With r2SCAN, we obtain for Ti4CrGe3 (I4/mcm, No. 140) a V/N of 15.4 Å³ per atom.